DFT results

## orthorhombic NiPtRu2 (space group Pmmm), (110) surface plane, 4.3 Å film
r²SCAN results
average nearest-neighbor distance: 2.515 angstrom
height difference between the highest and lowest nuclei in the film: 2.279 angstrom
shortest interatomic distance: 2.449 angstrom